ZrSe$_{5}$ (zirconium selenide) [Cmcm, no. 63] by Boltzmann equation in r2SCAN+rVV10 → ratio of coherence conductivity κ$_{c}$ to total lattice thermal conductivity κ$_{L}$ at room temperature (BTE with the r2SCAN functional) 6.00 %, r2SCAN+vdW average phonon linewidth-to-frequency ratio at room temperature 2.8 %
MoTeSe [P$\bar{3}$m1, no. 164] by Boltzmann equation in r2SCAN+rVV10 → ratio of coherence conductivity κ$_{c}$ to total lattice thermal conductivity κ$_{L}$ at room temperature (BTE with the r2SCAN functional) 0.14 %, ratio of maximum to minimum directional lattice thermal conductivity at room temperature from the Boltzmann transport equation with the r2SCAN functional 15.95, lattice thermal conductivity along the least conductive direction at room temperature (BTE, r2SCAN) 1.99 W m-1 K-1, r2SCAN BTE mode-averaged phonon linewidth normalized by frequency at room temperature 0.36 %, average lattice thermal conductivity at room temperature from the Boltzmann transport equation with r2SCAN 21.81 W m-1 K-1
Zn$_{3}$InGaO$_{6}$ (zinc indium gallium oxide) [R3m, no. 160] by Boltzmann equation in r2SCAN → ratio of coherence conductivity κ$_{c}$ to total lattice thermal conductivity κ$_{L}$ at room temperature (BTE with the r2SCAN functional) 1.03 %, ratio of maximum to minimum directional lattice thermal conductivity at room temperature from the Boltzmann transport equation with the r2SCAN functional 1.95, lattice thermal conductivity along the least conductive direction at room temperature (BTE, r2SCAN) 14.25 W m-1 K-1, r2SCAN BTE mode-averaged phonon linewidth normalized by frequency at room temperature 1.23 %, avg. lattice thermal conductivity (LTC) at room temperature with the r2SCAN meta-GGA 23.2 W m-1 K-1
CuCd$_{2}$GaTe$_{4}$ (copper cadmium gallium telluride) [I$\bar{4}$2m, no. 121] by Boltzmann equation in r2SCAN+rVV10 → ratio of coherence conductivity κ$_{c}$ to total lattice thermal conductivity κ$_{L}$ at room temperature (BTE with the r2SCAN functional) 2.00 %, ratio of maximum to minimum directional lattice thermal conductivity at room temperature from the Boltzmann transport equation with the r2SCAN functional 1.19, lattice thermal conductivity along the least conductive direction at room temperature (BTE, r2SCAN) 3.80 W m-1 K-1, r2SCAN BTE mode-averaged phonon linewidth normalized by frequency at room temperature 1.80 %, direction-averaged lattice thermal conductivity κ$_{L}$ at room temperature from dispersion-corrected r2SCAN 4.29 W m-1 K-1
Cu2ZnGeSe2S2 [C2] by Boltzmann equation in r2SCAN → ratio of coherence conductivity κ$_{c}$ to total lattice thermal conductivity κ$_{L}$ at room temperature (BTE with the r2SCAN functional) 1.53 %, κ$_{ph}$ anisotropy (most conductive over least conductive direction) at room temperature in r2SCAN 1.03, κ$_{lat}$ along the lowest-conductivity axis (T = 300 K, r²SCAN) 6.40 W m-1 K-1, mean phonon Γ/ω (r2SCAN, 300 K) 2.3 %, average lattice thermal conductivity at room temperature from the Boltzmann transport equation with r2SCAN 6.47 W m-1 K-1
ordered ZnSiSb$_{0.5}$As$_{1.5}$ [C2, no. 5] by Boltzmann equation in r2SCAN → ratio of coherence conductivity κ$_{c}$ to total lattice thermal conductivity κ$_{L}$ at room temperature (BTE with the r2SCAN functional) 0.41 %, ratio of maximum to minimum directional lattice thermal conductivity at room temperature from the Boltzmann transport equation with the r2SCAN functional 1.10, lattice thermal conductivity along the least conductive direction at room temperature (BTE, r2SCAN) 15.81 W m-1 K-1, r2SCAN BTE mode-averaged phonon linewidth normalized by frequency at room temperature 0.53 %, average lattice thermal conductivity at room temperature from the Boltzmann transport equation with r2SCAN 16.52 W m-1 K-1
double perovskite Ba$_{2}$InSbO$_{6}$ by Boltzmann equation in r2SCAN → ratio of coherence conductivity κ$_{c}$ to total lattice thermal conductivity κ$_{L}$ at room temperature (BTE with the r2SCAN functional) 7.05 %, ratio of maximum to minimum directional lattice thermal conductivity at room temperature from the Boltzmann transport equation with the r2SCAN functional 1.00, lattice thermal conductivity along the least conductive direction at room temperature (BTE, r2SCAN) 5.27 W m-1 K-1, r2SCAN BTE mode-averaged phonon linewidth normalized by frequency at room temperature 2.58 %, avg. lattice thermal conductivity (LTC) at room temperature with the r2SCAN meta-GGA 5.27 W m-1 K-1
Cd$_{6}$RhO$_{8}$ (cadmium rhodium oxide) [Fm$\bar{3}$m, no. 225] by Boltzmann equation in r2SCAN → ratio of coherence conductivity κ$_{c}$ to total lattice thermal conductivity κ$_{L}$ at room temperature (BTE with the r2SCAN functional) 7.44 %, r2SCAN BTE mode-averaged phonon linewidth normalized by frequency at room temperature 4.25 %
Sr$_{2}$Bi$_{2}$Se$_{5}$ (strontium bismuth selenide) [P$\bar{3}$m1, no. 164] by Boltzmann equation in r2SCAN+rVV10 → ratio of coherence conductivity κ$_{c}$ to total lattice thermal conductivity κ$_{L}$ at room temperature (BTE with the r2SCAN functional) 10.60 %, ratio of maximum to minimum directional lattice thermal conductivity at room temperature from the Boltzmann transport equation with the r2SCAN functional 3.41, minimum over directions of the lattice thermal conductivity (LTC) at room temperature using r²SCAN with a dispersion correction 0.75 W m-1 K-1, r2SCAN+vdW average phonon linewidth-to-frequency ratio at room temperature 2.3 %, average lattice thermal conductivity at room temperature from the Boltzmann transport equation with r2SCAN 1.96 W m-1 K-1
LaLuO3 [Pnma] by Boltzmann equation in r2SCAN → ratio of coherence conductivity κ$_{c}$ to total lattice thermal conductivity κ$_{L}$ at room temperature (BTE with the r2SCAN functional) 16.40 %, ratio of maximum to minimum directional lattice thermal conductivity at room temperature from the Boltzmann transport equation with the r2SCAN functional 1.04, κ$_{lat}$ along the lowest-conductivity axis (T = 300 K, r²SCAN) 2.76 W m-1 K-1, r2SCAN BTE mode-averaged phonon linewidth normalized by frequency at room temperature 4.08 %, average lattice thermal conductivity at room temperature from the Boltzmann transport equation with r2SCAN 2.81 W m-1 K-1
CaLu$_{2}$O$_{4}$ (calcium lutetium oxide) [Pnma, no. 62] by Boltzmann equation in r2SCAN → ratio of coherence conductivity κ$_{c}$ to total lattice thermal conductivity κ$_{L}$ at room temperature (BTE with the r2SCAN functional) 14.79 %, ratio of maximum to minimum directional lattice thermal conductivity at room temperature from the Boltzmann transport equation with the r2SCAN functional 2.56, lattice thermal conductivity along the least conductive direction at room temperature (BTE, r2SCAN) 2.02 W m-1 K-1, r2SCAN BTE mode-averaged phonon linewidth normalized by frequency at room temperature 3.85 %, average lattice thermal conductivity at room temperature from the Boltzmann transport equation with r2SCAN 3.08 W m-1 K-1, direction-averaged κ$_{L}$ (r2SCAN, 300 K, 20 nm grains) 1.88 W m-1 K-1
wurtzite-derived Zn$_{3}$MoN$_{4}$ by Boltzmann equation in r2SCAN → ratio of coherence conductivity κ$_{c}$ to total lattice thermal conductivity κ$_{L}$ at room temperature (BTE with the r2SCAN functional) 0.83 %, ratio of maximum to minimum directional lattice thermal conductivity at room temperature from the Boltzmann transport equation with the r2SCAN functional 1.21, κ$_{lat}$ along the lowest-conductivity axis (T = 300 K, r²SCAN) 29.0 W m-1 K-1, r2SCAN BTE mode-averaged phonon linewidth normalized by frequency at room temperature 1.08 %, average lattice thermal conductivity at room temperature from the Boltzmann transport equation with r2SCAN 31.49 W m-1 K-1
GaSiO$_{3}$ [P$\bar{3}$1m, no. 162] by Boltzmann equation in r2SCAN → ratio of coherence conductivity κ$_{c}$ to total lattice thermal conductivity κ$_{L}$ at room temperature (BTE with the r2SCAN functional) 1.00 %, ratio of maximum to minimum directional lattice thermal conductivity at room temperature from the Boltzmann transport equation with the r2SCAN functional 1.01, lattice thermal conductivity along the least conductive direction at room temperature (BTE, r2SCAN) 28.87 W m-1 K-1, r2SCAN BTE mode-averaged phonon linewidth normalized by frequency at room temperature 1.10 %, average lattice thermal conductivity at room temperature from the Boltzmann transport equation with r2SCAN 29.11 W m-1 K-1, direction-averaged κ$_{L}$ (r2SCAN, 300 K, 20 nm grains) 5.6 W m-1 K-1
NaNb$_{2}$O$_{4}$(AsO$_{4}$) [P2$_{1}$/c, no. 14] by Boltzmann equation in r2SCAN → ratio of coherence conductivity κ$_{c}$ to total lattice thermal conductivity κ$_{L}$ at room temperature (BTE with the r2SCAN functional) 30.49 %, ratio of maximum to minimum directional lattice thermal conductivity at room temperature from the Boltzmann transport equation with the r2SCAN functional 2.34, lattice thermal conductivity along the least conductive direction at room temperature (BTE, r2SCAN) 1.19 W m-1 K-1, r2SCAN BTE mode-averaged phonon linewidth normalized by frequency at room temperature 2.85 %, avg. lattice thermal conductivity (LTC) at room temperature with the r2SCAN meta-GGA 1.87 W m-1 K-1
Al$_{2}$BiP (aluminum bismuth phosphide) [I$\bar{4}$2d, no. 122] by Boltzmann equation in r2SCAN+rVV10 → ratio of coherence conductivity κ$_{c}$ to total lattice thermal conductivity κ$_{L}$ at room temperature (BTE with the r2SCAN functional) 0.43 %, ratio of maximum to minimum directional lattice thermal conductivity at room temperature from the Boltzmann transport equation with the r2SCAN functional 1.18, lattice thermal conductivity along the least conductive direction at room temperature (BTE, r2SCAN) 20.39 W m-1 K-1, r2SCAN+vdW average phonon linewidth-to-frequency ratio at room temperature 0.6 %, average lattice thermal conductivity at room temperature from the Boltzmann transport equation with r2SCAN 22.87 W m-1 K-1
CdBe$_{2}$Se$_{3}$ (cadmium beryllium selenide) [Fdd2, no. 43] by Boltzmann equation in r2SCAN+rVV10 → ratio of coherence conductivity κ$_{c}$ to total lattice thermal conductivity κ$_{L}$ at room temperature (BTE with the r2SCAN functional) 3.41 %, ratio of maximum to minimum directional lattice thermal conductivity at room temperature from the Boltzmann transport equation with the r2SCAN functional 1.05, lattice thermal conductivity along the least conductive direction at room temperature (BTE, r2SCAN) 6.58 W m-1 K-1, r2SCAN BTE mode-averaged phonon linewidth normalized by frequency at room temperature 0.84 %, average lattice thermal conductivity at room temperature from the Boltzmann transport equation with r2SCAN 6.74 W m-1 K-1
gamma-trizinc diphosphate [P2$_{1}$/c, no. 14] by Boltzmann equation in r2SCAN → ratio of coherence conductivity κ$_{c}$ to total lattice thermal conductivity κ$_{L}$ at room temperature (BTE with the r2SCAN functional) 33.39 %, ratio of maximum to minimum directional lattice thermal conductivity at room temperature from the Boltzmann transport equation with the r2SCAN functional 1.75, κ$_{lat}$ along the lowest-conductivity axis (T = 300 K, r²SCAN) 0.93 W m-1 K-1, r2SCAN BTE mode-averaged phonon linewidth normalized by frequency at room temperature 5.31 %, average lattice thermal conductivity at room temperature from the Boltzmann transport equation with r2SCAN 1.31 W m-1 K-1
LaPdSiH [P4/nmm, no. 129] by Boltzmann equation in r2SCAN → ratio of coherence conductivity κ$_{c}$ to total lattice thermal conductivity κ$_{L}$ at room temperature (BTE with the r2SCAN functional) 0.79 %, mean phonon Γ/ω (r2SCAN, 300 K) 1.3 %
La$_{3}$ScO$_{6}$ (lanthanum scandium oxide) [R$\bar{3}$, no. 148] by Boltzmann equation in r2SCAN → ratio of coherence conductivity κ$_{c}$ to total lattice thermal conductivity κ$_{L}$ at room temperature (BTE with the r2SCAN functional) 7.85 %, ratio of maximum to minimum directional lattice thermal conductivity at room temperature from the Boltzmann transport equation with the r2SCAN functional 1.14, κ$_{lat}$ along the lowest-conductivity axis (T = 300 K, r²SCAN) 4.91 W m-1 K-1, r2SCAN BTE mode-averaged phonon linewidth normalized by frequency at room temperature 2.72 %, average lattice thermal conductivity at room temperature from the Boltzmann transport equation with r2SCAN 5.35 W m-1 K-1
Er$_{2}$Ti$_{2}$O$_{5}$S$_{2}$ [I4/mmm, no. 139] by Boltzmann equation in r2SCAN → ratio of coherence conductivity κ$_{c}$ to total lattice thermal conductivity κ$_{L}$ at room temperature (BTE with the r2SCAN functional) 7.37 %, ratio of maximum to minimum directional lattice thermal conductivity at room temperature from the Boltzmann transport equation with the r2SCAN functional 2.18, lattice thermal conductivity along the least conductive direction at room temperature (BTE, r2SCAN) 3.51 W m-1 K-1, mean phonon Γ/ω (r2SCAN, 300 K) 3.0 %, avg. lattice thermal conductivity (LTC) at room temperature with the r2SCAN meta-GGA 6.26 W m-1 K-1
Zn3InAlO6 [R3m] by Boltzmann equation in r2SCAN → ratio of coherence conductivity κ$_{c}$ to total lattice thermal conductivity κ$_{L}$ at room temperature (BTE with the r2SCAN functional) 0.89 %, ratio of maximum to minimum directional lattice thermal conductivity at room temperature from the Boltzmann transport equation with the r2SCAN functional 2.04, lattice thermal conductivity along the least conductive direction at room temperature (BTE, r2SCAN) 15.00 W m-1 K-1, r2SCAN BTE mode-averaged phonon linewidth normalized by frequency at room temperature 1.02 %, average lattice thermal conductivity at room temperature from the Boltzmann transport equation with r2SCAN 25.38 W m-1 K-1
ordered Mg$_{0.8}$Cd$_{0.2}$Se [R3m, no. 160] by Boltzmann equation in r2SCAN+rVV10 → ratio of coherence conductivity κ$_{c}$ to total lattice thermal conductivity κ$_{L}$ at room temperature (BTE with the r2SCAN functional) 1.10 %, ratio of maximum to minimum directional lattice thermal conductivity at room temperature from the Boltzmann transport equation with the r2SCAN functional 2.31, lattice thermal conductivity along the least conductive direction at room temperature (BTE, r2SCAN) 4.42 W m-1 K-1, r2SCAN BTE mode-averaged phonon linewidth normalized by frequency at room temperature 1.00 %, direction-averaged lattice thermal conductivity κ$_{L}$ at room temperature from dispersion-corrected r2SCAN 8.28 W m-1 K-1
wolframite-type manganese tungsten oxide by Boltzmann equation in r2SCAN → ratio of coherence conductivity κ$_{c}$ to total lattice thermal conductivity κ$_{L}$ at room temperature (BTE with the r2SCAN functional) 5.38 %, r2SCAN BTE mode-averaged phonon linewidth normalized by frequency at room temperature 1.93 %
Er$_{2}$AlS (erbium aluminum sulfide) [Cmcm, no. 63] by Boltzmann equation in r2SCAN → ratio of coherence conductivity κ$_{c}$ to total lattice thermal conductivity κ$_{L}$ at room temperature (BTE with the r2SCAN functional) 1.17 %, r2SCAN BTE mode-averaged phonon linewidth normalized by frequency at room temperature 1.22 %